## DyP5(10-2) in P2_1/m, no. 11, terminated by a half layer of P over DyP2, from the bulk band edges
DFT-HSE06 results
remark: 4f levels left out
electron affinity: 5.34 eV

## normal spinel Mg2TiO4, magnesium interstitial (Mg_i)
r²SCAN with HSE06 band edges results
remark: further charges may be stable
emission width at 300 K (hole capture at charge +1): 0.69 eV

## beta-Si3N4, gallium on the silicon site (GaSi), in the growth regime where the defect forms most readily
r²SCAN with HSE06 band edges results
remark: further charges may be stable
formation energy with Fermi level in mid gap: 0.38 eV

## NaCl-type MgSe(311), terminated by a half layer of Se over Mg, from the bulk band edges
DFT-r2SCAN results
ionization energy: 6.07 eV

## InGeTe3 in P-31m, I on Te's site
DD-RSH-CAM results
transition level above valence band (+1/0): 1.11 eV
transition level below conduction band (+1/0): 0.01 eV

## Pd2PbBi(11-1) in Cm, no. 8, terminated by Bi over Pd
DFT-r2SCAN results
work function: 4.25 eV

## BaPt2Ga2(100) in P2_1/c, no. 14, terminated by Ga over Pt and Ba
DFT-r2SCAN results
tensile surface stress averaged over directions: 0.7 N/m

## GdCu2Sn2(102) in P4/nmm, no. 129, terminated by Cu over Gd
DFT-r2SCAN results
moment within spheres of topmost atoms (Gd): 7.11 μB

## Ba3Te4O11(001) in P-1, no. 2, terminated by O (out of BaO3) over Te, BaO2 (out of BaO3) and O
DFT-r2SCAN results
surface energy: 0.45 J/m2

## BaTiCuAs2 in I-4m2, dilute Cr solute
DFT-r2SCAN results
remark: it replaces Ti
heat of solution at saturation: -0.51 eV
change of volume: 0.5 Å³ per solute atom
solute moment: 3.5 μB

## Sc2S0.75Se2.25 in Fddd, no. 70, random mixed crystal
DFT-r2SCAN results
mean nearest neighbour distances (Sc–S): 2.60 Å
mean nearest neighbour distances (Sc–Se): 2.70 Å

## Rb2WS4(101) in Pnma, no. 62, terminated by Rb over 2 S and S
r²SCAN+rVV10 results
filled surface states above valence top: 0.19 eV
tensile surface stress averaged over directions: 0.0 N/m

## MgAgAu4(010) in C2/m, no. 12, terminated by 2 Au over MgAg
DFT-r2SCAN results
tensile surface stress averaged over directions: 1.2 N/m

## TbRhZn in Pnma, no. 62, dilute solid solution of silicon
DFT-r2SCAN results
remark: it replaces Zn
heat of solution at saturation: 0.36 eV
change of volume: -1.0 Å³ per solute atom

## Co2GaAl in P4/mmm, (001) surface, ending in half a plane of Co over GaAl
DFT-r2SCAN results
work function: 4.25 eV

## Mg3Se2S in Cc, no. 9, nitrogen on the selenium site (NSe), 4a site at (0.38, 0.25, 0.63)
r²SCAN+rVV10 with HSE06 band edges results
transition level above valence band (0/-1): 0.92 eV
transition level below conduction band (0/-1): 2.93 eV

## Li2GeO3 in Cmc21, C on O's site, site 4a at 0 0.37 0.86
r²SCAN with HSE06 band edges results
remark: further charges may be stable
unpaired electrons (charge +4): 0.00
unpaired electrons (charge 0): 2
unpaired electrons (charge -1): 1
unpaired electrons (charge -2): 0.00

## ordered Mg0.5Zn0.5Te in P-4m2, no. 115, antisite zinc on the magnesium sublattice (ZnMg), in the growth regime where the defect forms most readily
r²SCAN+rVV10 with HSE06 band edges results
formation energy with Fermi level in mid gap: -0.01 eV

## Nb2Ir2GaSb in I-42d, no. 122, niobium vacancy (VNb)
DFT-HSE06 results
remark: further charges may be stable
transition level above valence band (+1/0): 0.55 eV
transition level below conduction band (+1/0): 0.43 eV
transition level above valence band (0/-2): 0.58 eV
transition level below conduction band (0/-2): 0.39 eV
transition level above valence band (-2/-3): 0.74 eV
transition level below conduction band (-2/-3): 0.23 eV

## ordered In0.25Al0.75Sb in P-43m, no. 215, antisite antimony on the aluminum sublattice (SbAl)
r²SCAN+rVV10 with HSE06 band edges results
unpaired electrons (charge +2): 0.00
unpaired electrons (charge +1): 1
unpaired electrons (charge 0): 0.00

## KCu4AsS4 in P21, Se on As's site, in the growth that favours it most
r²SCAN with HSE06 band edges results
remark: further charges may be stable
formation energy with Fermi level in mid gap: 1.80 eV

## m-HfO2, lutetium on the hafnium site neighboring lanthanum on the hafnium site (LuHf–LaHf)
DFT-HSE06 results
remark: shallow levels aren't counted
lowest stable charge: -2 e

## Sc4S in R-3m, no. 166, neutral sulfur vacancy (VS), sulfur-rich environment
DFT-r2SCAN results
unrelaxed formation energy: 4.58 eV
change of net moment: 0.0 μB

## SrCa3O4 in Pm-3m, Sr vacancy, in the growth that favours it most
r²SCAN with HSE06 band edges results
remark: further charges may be stable
formation energy with Fermi level at valence band top (charge +2): 3.67 eV
formation energy with Fermi level at valence band top (charge +1): 4.03 eV
formation energy with Fermi level at valence band top (charge -1): 4.44 eV
formation energy with Fermi level at valence band top (charge -2): 5.99 eV

## CuGa2AsS2 in I-4m2, O on As's site, in the growth that favours it most
r²SCAN with HSE06 band edges results
formation energy with Fermi level in mid gap: 1.46 eV

## Ca3Bi2O7 in Cmc21, (010) surface, ending in 4 O over O
DFT-r2SCAN results
work function: 4.72 eV

## PbZrO3(100) in Amm2, no. 38, terminated by PbO over ZrO2, from the bulk band edges
DFT-r2SCAN results
ionization energy: 5.59 eV

## SiTe2 in P2_1/c, no. 14
r²SCAN+rVV10 results
energy above hull: 9 meV/atom
cohesive energy: 3.35 eV/atom
density: 4.62 g/cm³
formation energy with spin-orbit coupling: -0.065 eV/atom
expt.: SiTe2 (CdI2 type, P-3m1): density = 4.39 g/cm³ (pycnometry)

## LaIrSi in P213, (111) surface, ending in La over Si
DFT-r2SCAN results
work function: 3.75 eV

## MgPdO3(10-14) in R3c, no. 161, terminated by O over Mg, from the bulk band edges
DFT-HSE06 results
electron affinity: 4.48 eV

## λ-PrBO3, praseodymium interstitial (Pr_i), in the growth regime where the defect forms most readily
r²SCAN with HSE06 band edges results
formation energy with Fermi level at valence band top (charge +3): -5.12 eV
formation energy with Fermi level at valence band top (charge +2): -1.18 eV
formation energy with Fermi level at valence band top (charge +1): 3.48 eV
formation energy with Fermi level at valence band top (charge 0): 8.36 eV
formation energy with Fermi level at valence band top (charge -1): 13.53 eV
formation energy with Fermi level at valence band top (charge -2): 18.82 eV

## Ba4TiN4 in P-1, no. 2, lanthanum on the barium site (LaBa), 2i Wyckoff site with reduced coordinates (0.21, 0.01, 0.06)
r²SCAN with HSE06 band edges results
transition level below conduction band (+1/0): 0.02 eV